compound, symmetry, functional, result
HfO9Pb3Ti2, P4/mmm, DFT (PBE), average electron effective mass 0.75 m₀
AlCu2InO4, P-3m1, DFT (r2SCAN), ΔE_f -1.70 eV atom⁻¹
Al2AsP, Pmn21, r2SCAN+rVV10, mean atomic volume 21.5 Å³/atom
C4NbTa3, Cmmm, DFT (PBEsol), ΔE_f -0.67 eV atom⁻¹